Calculated properties

* otherwise chlorine-covered, 2×1-reconstructed (001) surface of silicon, reaction Si3H8(g) → Si2H5* + SiH3* (dissociative adsorption) at the two atoms of one dimer (bare Si and bare Si), simulation box cross-sectional area: 2.36 nm2: r2SCAN+rVV10 (remark: this method missed its lab check on barriers) E_a (from the adsorbed state) 0.38 eV, TS energy relative to isolated reactants -0.37 eV, E_a,rev 2.39 eV, overall barrier E_b (biggest climb from any state to a downstream state in the energy diagram) 0.38 eV
* amorphous SiO2 with a surface OH density of 4.1 nm⁻², etch step (*O)2SiF2 + PF3(g) → (*O)SiF3 + *OPF2 (PF3 breaking the Si-O back bond; once the site has reacted with 1 HF), 1.45 nm² slab cell, reaction at the Si with starting bonds of 1.57 and 1.58 Å to F and 1.60 and 1.61 Å to O, of which the 1.61 Å one is cleaved: HSE06-D3(BJ)//r2SCAN+rVV10 (remark: r2SCAN+rVV10 missed its lab check on barriers; one patch of a glass that a learned potential made; one site of one small amorphous model; the surface is metastable, as it has a lower form) energy barrier from the adsorbed reactants to the transition state 2.20 eV, TS energy relative to isolated reactants 1.62 eV, E_a,rev 1.88 eV, overall forward barrier (maximum energy rise between any two states in reaction order) 2.20 eV